{"formula": "ordered Ga0.25Al0.75N", "sg": "P-43m, #215", "case": "oxygen dopant on a nitrogen site", "xc": "r²SCAN with HSE06 band edges", "remark": "further charges may be stable", "unpaired-electron count n_unp at a net charge of +1": 0.00, "unpaired-electron count n_unp at a net charge of 0": 1}
{"formula": "LuYO2(O2)", "sg": "Cm, #8", "case": "chlorine dopant on an oxygen site, Wyckoff position 2a (0.59, 0, 0.78)", "xc": "r²SCAN with HSE06 band edges", "unpaired-electron count n_unp at a net charge of +1": 0.00, "unpaired-electron count n_unp at a net charge of 0": 1, "unpaired-electron count n_unp at a net charge of -1": 0.00}
{"formula": "ordered Mg0.25Zn0.75Se", "sg": "I-42m, #121", "case": "zinc interstitial", "xc": "r²SCAN with HSE06 band edges", "remark": "further charges may be stable", "unpaired-electron count n_unp at a net charge of +2": 0.00, "unpaired-electron count n_unp at a net charge of +1": 1, "unpaired-electron count n_unp at a net charge of 0": 0.00}
{"formula": "monoclinic wolframite ScNbO4", "case": "missing niobium atom", "xc": "r²SCAN with HSE06 band edges", "remark": "further charges may be stable", "unpaired-electron count n_unp at a net charge of 0": 1, "unpaired-electron count n_unp at a net charge of -1": 0.00, "unpaired-electron count n_unp at a net charge of -5": 0.00}
{"formula": "BaHfSi3O9", "sg": "P-6c2", "case": "Nb on Hf's site", "xc": "r²SCAN with HSE06 band edges", "unpaired-electron count n_unp at a net charge of +1": 0.00, "unpaired-electron count n_unp at a net charge of 0": 1, "unpaired-electron count n_unp at a net charge of -1": 2}
{"formula": "chalcopyrite MgSiP2", "sg": "I-42d, #122", "case": "antisite silicon on the phosphorus sublattice", "xc": "r²SCAN with HSE06 band edges", "unpaired-electron count n_unp at a net charge of +1": 0.00, "unpaired-electron count n_unp at a net charge of 0": 1, "unpaired-electron count n_unp at a net charge of -1": 0.00}
{"formula": "K3Ge(OH)S3·H2O", "sg": "P-1", "case": "Co on Ge's site", "xc": "r²SCAN with HSE06 band edges", "unpaired-electron count n_unp at a net charge of +1": 0.00, "unpaired-electron count n_unp at a net charge of 0": 5, "unpaired-electron count n_unp at a net charge of -1": 4, "unpaired-electron count n_unp at a net charge of -2": 3}
{"formula": "monoclinic ZrO2", "sg": "P2_1/c, #14", "case": "tantalum dopant on a zirconium site", "xc": "r²SCAN with HSE06 band edges", "remark": "further charges may be stable", "unpaired-electron count n_unp at a net charge of +1": 0.00, "unpaired-electron count n_unp at a net charge of 0": 1}
{"formula": "CaIn2P2", "sg": "P6_3/mmc, #194", "case": "sulfur dopant on a phosphorus site", "xc": "r²SCAN with HSE06 band edges", "unpaired-electron count n_unp at a net charge of +1": 0.00, "unpaired-electron count n_unp at a net charge of 0": 1, "unpaired-electron count n_unp at a net charge of -1": 0.00}
{"formula": "RhSF", "sg": "P3m1, #156", "case": "rhodium interstitial", "xc": "r²SCAN+rVV10 with HSE06 band edges", "unpaired-electron count n_unp at a net charge of +2": 3, "unpaired-electron count n_unp at a net charge of +1": 2, "unpaired-electron count n_unp at a net charge of 0": 1, "unpaired-electron count n_unp at a net charge of -1": 0.00}
{"formula": "ZnRh2Se4", "sg": "Fd-3m", "case": "Zn on Rh's site", "xc": "r²SCAN with HSE06 band edges", "remark": "further charges may be stable", "unpaired-electron count n_unp at a net charge of 0": 1, "unpaired-electron count n_unp at a net charge of -1": 0.00}
{"formula": "V2O3(SeO4)2", "sg": "C2/c, #15", "case": "vanadium interstitial", "xc": "r²SCAN with HSE06 band edges", "unpaired-electron count n_unp at a net charge of +3": 0.00, "unpaired-electron count n_unp at a net charge of +1": 0.00, "unpaired-electron count n_unp at a net charge of 0": 1, "unpaired-electron count n_unp at a net charge of -1": 2}
{"formula": "Cd3Se2S", "sg": "Cc, #9", "case": "vanadium dopant on a cadmium site, Wyckoff position 4a (0, 0.08, 0)", "xc": "r²SCAN+rVV10 with HSE06 band edges", "unpaired-electron count n_unp at a net charge of +1": 2, "unpaired-electron count n_unp at a net charge of 0": 3}
{"formula": "inverse spinel Mg2SnO4", "sg": "Imma, #74", "case": "oxygen interstitial", "xc": "r²SCAN with HSE06 band edges", "remark": "further charges may be stable", "unpaired-electron count n_unp at a net charge of +1": 1, "unpaired-electron count n_unp at a net charge of 0": 0.00, "unpaired-electron count n_unp at a net charge of -1": 1, "unpaired-electron count n_unp at a net charge of -2": 0.00}
{"formula": "Ba7Zr(BO3)6", "sg": "R-3", "case": "La on Ba's site, site 3a at 0 0 0", "xc": "r²SCAN with HSE06 band edges", "remark": "further charges may be stable", "unpaired-electron count n_unp at a net charge of +1": 0.00, "unpaired-electron count n_unp at a net charge of 0": 1}
{"formula": "orthorhombic inverse perovskite Ca3SiO", "sg": "Pnma, #62", "case": "vanadium dopant on a calcium site, Wyckoff site 4c, atomic coordinates -0.0, 0.25, 0.04", "xc": "r²SCAN with HSE06 band edges", "unpaired-electron count n_unp at a net charge of 0": 3}